DFT results

Formula, Symmetry, System, Functional, Remark, Result, expt.
Li2Ge2Te3, Cm, -, r2SCAN meta-GGA, -, volumetric mass density 4.90 g/cm³; formation energy with respect to competing phases 95 meV atom⁻¹; cohesive energy (E_coh) 2.99 eV atom⁻¹, -
ZnC₂N₃, P-1, -, optB86b-vdW, -, volume 14.1 Å3/atom, -
YSeS, Cmcm, -, r²SCAN+rVV10, -, volumetric mass density 4.82 g/cm³; formation energy with respect to competing phases 21 meV atom⁻¹; cohesive energy (E_coh) 5.32 eV atom⁻¹; D(EF) 0.22 per eV per atom, -
NICl, C2/m, -, r²SCAN+rVV10, -, volume 30.3 Å3/atom, -
KNb₂Cl₁₁, P-1, -, "r²SCAN+rVV10 with independent particles and HSE06's gap, where absorption reaches 1 per μm", -, photon energy at α = 1 × 10⁴ cm⁻¹ 3.46 eV, -
LiNiCuSi, F-43m, -, r2SCAN meta-GGA, -, electrical resistivity at 300 K 6.2 μΩ-cm, -
Mn₃Pd₃Ge₂As, P-62m, -, "r²SCAN, from the Fermi surface", -, mean plasma frequency 3.71 eV, -
Y3Pa2Ir3, P63/mcm, -, r2SCAN meta-GGA, -, volumetric mass density 11.82 g/cm³; formation energy with respect to competing phases 67 meV atom⁻¹; cohesive energy (E_coh) 6.55 eV atom⁻¹; D(EF) 1.26 per eV per atom, -
Dy₂MgO₂Cl₄, P-3m1, -, r²SCAN+rVV10, 4f moments left out, total magnetic moment per atom 0.00 μB per atom, -
BaMgHg2, P4/mmm, -, "r²SCAN+rVV10, for the best-conducting or the mean polarisation", -, energy of the first plasmon for the polarisation of highest conductivity or averaged over polarisations 7.31 eV, -
K2SnGeSb2, R3m, -, HSE06 hybrid DFT, -, calculated minimum direct band gap 0.65 eV, -
LiBe₂F₅, P2₁, -, r²SCAN+rVV10, without LO-TO splitting, highest optical phonon frequency at Γ 920 cm^-1, -
TlNbO₃, R-3, -, r²SCAN+U+rVV10, -, formation energy per atom -2.37 eV atom⁻¹, -
K₂HfAs₆O₁₂, P2₁/c, temperature: 300, r2SCAN meta-GGA, -, "max. principal κL (300 K, BTE, r2SCAN) 0.54 W/m·K; κL (avg., isotopically pure, 300 K, r2SCAN-BTE) 0.41 W/m·K; relative weight of four-phonon processes in the scattering of heat-conducting phonons at room temperature (r2SCAN Boltzmann transport) 19 %; κ-weighted median phonon MFP (r2SCAN, BTE, 300 K) 7.3 nm", -
BaCuSF, P4/nmm, -, "an optimally tuned hybrid (PBE-based, with a spin-orbit correction)", -, "calculated Eg,dir − Eg,fund (OT hybrid functional) 0.00 eV", -
antiperovskite K₃OI, -, -, r²SCAN+rVV10, -, static relative permittivity 7.8, -
NbO₂I, Pnma, -, r²SCAN+D4, -, calculated E_gap 1.15 eV, -
KNa2Li(SO4)2, P3, -, r2SCAN meta-GGA, -, electronic dielectric constant 2.27; lowest optical phonon frequency 94 cm^-1; frequency of the highest optical mode at the Γ point (LO–TO splitting included) 1242 cm^-1; reciprocal effective permittivity for polarons (1/ε∞ − 1/ε0) 0.274, -
WOBr₂, C2/m, -, "r²SCAN+rVV10, from the optical spectrum", -, free-carrier plasma energy 3.37 eV, -
Na2HfH6, P-62m, -, r2SCAN meta-GGA, -, total magnetic moment per atom 0.00 μB per atom, -
W₃P₂Se₆F₆, P321, -, HSE06 hybrid DFT, -, calculated E_gap 2.08 eV, -
Rb₂TlPb₃F₉, P31m, -, "at 0 K, r²SCAN", -, maximum rij^S 7.23 pm/V; n³r^S in the optimum orientation 35.7 pm/V; highest ratio of constant-strain n³r to relative permittivity along the field 1.27 pm/V, -
AgCuO2, C2/m, -, r²SCAN+rVV10, -, plasmonic quality factor −ε1/ε2 at 633 nm 0.00; optical reflectance for 633 nm light 37 %, -
GeS, R3m, -, r2SCAN meta-GGA, -, volumetric mass density 3.33 g/cm³; cohesive energy (E_coh) 3.62 eV atom⁻¹, "GeS (Pnma): cohesive energy 715 kJ/mol (heats of formation); GeS (amorphous): density 3.31 g/cm³ (red-brown form, specific gravity)"
Li3VO4, P63mc, -, "r²SCAN, for one domain at 0 K", -, unsigned longitudinal piezoelectric modulus d in the c direction 10.1 pC/N, -
HgSiSe₃, I-42d, -, r²SCAN+rVV10, -, calculated E_gap 1.42 eV, -
Ca₂Hg, Pnma, -, r²SCAN+rVV10, -, total magnetic moment per atom 0.00 μB per atom, -
SrAcClF₄, R3m, -, r²SCAN+rVV10, -, volume 17.6 Å3/atom, -
MgAs₂P₂, P2₁/c, -, r2SCAN meta-GGA, -, total magnetic moment per atom 0.00 μB per atom, -
Li₂TeO₃, C2/c, -, r²SCAN+rVV10, -, average effective mass m* of the heavier charge carrier relative to that of the lighter one 2.14, -
CaBe₂N₂, I4/mcm, -, "an independent-particle absorption spectrum (r²SCAN, shifted to HSE06's gap)", -, ε∞ (IPA) 4.46; constringence 23.6; polarization anisotropy of the absorption onset 0.20 eV; calculated offset of the absorption edge above Eg 0.82 eV, -
BaAuGe, P-6m2, -, r2SCAN meta-GGA, -, "smallest principal value of the phonon-limited resistivity tensor at room temperature 47.74 μΩ-cm; ratio of the resistivity along the least conductive direction to that along the most conductive 8.27; phonon contribution to the resistivity at 77 K (Ziman formula, r2SCAN meta-GGA) 15.08 μΩ-cm; temperature coefficient of the phonon-limited resistivity at room temperature in r2SCAN 0.34 % per K; Drude mean free time of electrons at room temperature from the r2SCAN functional 4.2 fs; ħω_p (r²SCAN) 4.15 eV", -